Computed values

r2SCAN gives HfTi2C (space group R-3m, no. 166) a permittivity at 633 nm (ε1) of 4.8 and a permittivity at 633 nm (ε2) of 12.
r2SCAN gives Sr4IrAg (space group C2/c) a density of 5.14 g/cm³.
r2SCAN predicts that CaSc (space group P4/nmm, no. 129) has a reflectance (450 nm) of 45 %, a reflectance (550 nm) of 69 %, a reflectance (633 nm) of 67 % and a reflectance (650 nm) of 67 %.
r2SCAN gives Y2InGe (space group P21/m) an electrons per atom (filled shells, Ge 4s) of 1.3, a band centre from the Fermi level (filled shells, Ge 4s) of -8.52 eV, an electrons per atom (filled shells, Ge 4p) of 3.1 and a band centre from the Fermi level (filled shells, Ge 4p) of -2.38 eV.
r2SCAN+rVV10 gives FrNaS (space group P4/nmm, no. 129) a field gradient Vzz (Fr) of 2.76 ×10²¹ V/m², a field gradient's asymmetry (Fr) of 0.00, a field gradient Vzz (Na) of 0.53 ×10²¹ V/m², a field gradient's asymmetry (Na) of 0.00, a quadrupole coupling size (Na) of 1.32 MHz and a highest NQR line (Na) of 0.662 MHz.
r2SCAN gives MgZrIn2 (space group I4/mmm) an interband ε2 (0.5 eV) of 27, an interband ε2 (0.75 eV) of 25, an interband ε2 (1 eV) of 30, an interband ε2 (1.25 eV) of 27, an interband ε2 (1.5 eV) of 22 and an interband ε2 (2 eV) of 23.
r2SCAN+rVV10 gives AsF5 (space group P63/mmc, no. 194) a field gradient Vzz (As) of -3.43 ×10²¹ V/m², a field gradient's asymmetry (As) of 0.00, a quadrupole coupling size (As) of 25.8 MHz and a highest NQR line (As) of 12.9 MHz.
r2SCAN+rVV10 gives YAuTe2 (space group Cm) a mean Bader charge (Y) of 1.83 e, a mean Bader charge (Au) of -0.60 e and a mean Bader charge (Te) of -0.61 e.